Q: What does B3LYP-D4/C-PCM give for the intermediate in the aqueous cleavage of the Si-N bond of SiF3-N(SiH3)2 (a cluster model of silicon nitride) by OH⁻ with N(CH3)4⁺ (3 further explicit waters, etchant at 1 mol/L, its parts already together, associative path; at this point: adduct)?
A: The Si–N distance to the leaving group is 1.753 angstrom, the internuclear separation R(Si–O) of the new bond is 1.664 angstrom and the angle of the new bond relative to the bond to the leaving group is 125 deg.

Q: What does B3LYP-D4/C-PCM give for the intermediate in the aqueous cleavage of the Si-N bond of Si(OH)3-NH2 (a cluster model of silicon nitride) by H3PO4 with H3O⁺ (3 further explicit waters, etchant at 1 mol/L, its parts already together, associative path; at this point: adduct)?
A: The Si–N distance to the leaving group is 1.947 angstrom.

Task: estimate the B3LYP-D4/C-PCM result for the second activated complex in the rupture of the Si–N bond of Si(NH$_2$)$_2$F–N(SiH$_3$)$_2$ (a cluster mimicking silicon nitride) by OH⁻ in aqueous medium (3 further explicit waters, etchant at 1 mol/L, associative path; at this point: Si-N breaks).
Answer: Si–N distance to the leaving group 2.612 angstrom and imaginary frequency (absolute value) 71 cm^-1

Q: What does B3LYP-D4/C-PCM give for intermediate 2 of Si(NH$_2$)$_3$-N(SiH$_3$)$_2$ + H2O (Si–N scission, HF-assisted, aqueous, silicon nitride cluster model) (3 further explicit waters, etchant at 1 mol/L, associative path; at this point: adduct)?
A: The Si–N distance to the leaving group is 1.765 angstrom, the internuclear separation R(Si–O) of the new bond is 1.788 angstrom and the angle of the new bond relative to the bond to the leaving group is 94 deg.

Q: What does B3LYP-D4/C-PCM give for intermediate 2 of the aqueous Si(NHSiH$_3$)$_2$(OH)-NHSiH$_3$ + OH⁻ reaction (silicon nitride cluster model, Si–N cleavage) (3 further explicit waters, etchant at 1 mol/L, associative path; at this point: adduct)?
A: The Si–N distance to the leaving group is 2.150 angstrom.

Q: What does B3LYP-D4/C-PCM give for the third transition state in the aqueous cleavage of the Si-N bond of Si(OH)3-NHBH2 (a cluster model of SiBN) by HF with H3O⁺ (3 further explicit waters, etchant at 1 mol/L, its parts already together, associative path; at this point: H transfer)?
A: The Si–N distance to the leaving group is 1.922 angstrom and the imaginary frequency (absolute value) is 504 cm^-1.

Q: What does B3LYP-D4/C-PCM give for the second transition state in the aqueous cleavage of the Si-N bond of SiF3-NHSiH3 (a cluster model of silicon nitride) by HF with H3O⁺ (3 further explicit waters, etchant at 1 mol/L, its parts already together, associative path; at this point: H transfer)?
A: The Si–N distance to the leaving group is 1.782 angstrom and the imaginary frequency (absolute value) is 888 cm^-1.

Task: estimate the B3LYP-D4/C-PCM result for the third transition state in the aqueous cleavage of the Si-N bond of SiH(NH2)2-NHSiH3 (a cluster model of hydrogen-rich nitride or polysilazane) by acid hydrolysis with H3O⁺ (3 further explicit waters, etchant at 1 mol/L, associative path; at this point: 2 H transfers).
Answer: Si–N distance to the leaving group 1.738 angstrom and imaginary frequency (absolute value) 379 cm^-1

Q: What does B3LYP-D4/C-PCM give for the third transition state in the aqueous cleavage of the Si-N bond of SiF3-N(SiH3)2 (a cluster model of silicon nitride) by H2PO4⁻ (3 further explicit waters, etchant at 1 mol/L, associative path; at this point: Si-O forms)?
A: The Si–N distance to the leaving group is 1.752 angstrom, the imaginary frequency (absolute value) is 83 cm^-1, the Si-O distance (forming bond) is 2.891 angstrom and the attack angle relative to the bond to the leaving group is 79 deg.

Task: estimate the B3LYP-D4/C-PCM result for the first transition state in the aqueous cleavage of the Si-N bond of Si(NHSiH3)(OSiH3)(OH)-NHSiH3 (a cluster model of silicon oxynitride) by F⁻ (3 further explicit waters, etchant at 1 mol/L, associative path; at this point: Si-F forms).
Answer: Si–N distance to the leaving group 1.727 angstrom, imaginary frequency (absolute value) 91 cm^-1, Si-F distance (forming bond) 2.442 angstrom and attack angle relative to the bond to the leaving group 81 deg

Task: estimate the B3LYP-D4/C-PCM result for the second transition structure along the aqueous pathway for H$_3$PO$_4$-facilitated Si–N scission by water in SiCN modeled as a Si(CH$_3$)$_2$(NH$_2$)-NHSiH$_3$ cluster (3 further explicit waters, etchant at 1 mol/L, associative path; at this point: 2 H transfers).
Answer: Si–N distance to the leaving group 1.827 angstrom and imaginary frequency (absolute value) 786 cm^-1

Task: estimate the B3LYP-D4/C-PCM result for the third transition state in the aqueous cleavage of the Si-N bond of Si(CH3)(NH2)2-NHSiH3 (a cluster model of SiCN) by water (3 further explicit waters, in pure water, associative path; at this point: H transfer).
Answer: Si–N distance to the leaving group 2.082 angstrom and imaginary frequency (absolute value) 770 cm^-1

Q: What does ωB97X-D3(BJ) give for the transition state of the gas-phase reaction Si(CH3)3(N(CH3)2) + Si(OH)2(OSiH3)2 → Si(CH3)3(OSi(OH)(OSiH3)2) + HN(CH3)2 (singlet path; second reactant: a molecular model of a geminal silanol; surface modeled: silica)?
A: The d(Si–N) of the breaking bond is 1.90 angstrom, the Si–N Mayer BO (bond being broken) is 0.75, the d(H–O) of the breaking bond is 1.69 angstrom, the H–O Mayer BO (bond being broken) is 0.11, the Si-O distance (forming bond) is 2.34 angstrom and the Mayer's bond order for the nascent silicon-oxygen bond is 0.28.

Q: What does B3LYP-D4/C-PCM give for the third transition state in the aqueous cleavage of the Si-N bond of Si(NHSiH3)(OH)2-NHSiH3 (a cluster model of silicon nitride) by acid hydrolysis with H3O⁺ (3 further explicit waters, etchant at 1 mol/L, associative path; at this point: H transfer)?
A: The Si–N distance to the leaving group is 1.802 angstrom and the imaginary frequency (absolute value) is 923 cm^-1.

Task: estimate the B3LYP-D4/C-PCM result for the intermediate in the aqueous cleavage of the Si-N bond of Si(OH)3-NH2 (a cluster model of silicon nitride) by water (no further explicit waters, etchant at 1 mol/L, associative path; at this point: adduct).
Answer: Si–N distance to the leaving group 1.990 angstrom

Task: estimate the B3LYP-D4/C-PCM result for transition state 2 for aqueous-phase rupture of the Si–N bond by H₂O with H$_3$PO$_4$ assistance in a Si(OH)$_3$-N(SiH$_3$)$_2$ cluster representing silicon nitride (3 further explicit waters, etchant at 1 mol/L, associative path; at this point: H transfer).
Answer: Si–N distance to the leaving group 2.017 angstrom and imaginary frequency (absolute value) 636 cm^-1